Q: What does r²SCAN give for Ga₅Te₆ (gallium telluride) [C2/m]?
A: The lowest Γ-point phonon frequency excluding acoustic modes (imaginary reported as negative) is 47.53 cm⁻¹.